DFT results

Crystal; Symmetry; Method; Formation energy [eV per atom]
MnRh2O4; Fd-3m; r²SCAN+U; -1.33